Computed values

RPBE predicts that the (32-51) twin boundary in hcp Zr (remark: the same calculation in r2SCAN missed its lab check; may depend on the cell's size) has a grain boundary formation energy of 0.595 J m-2.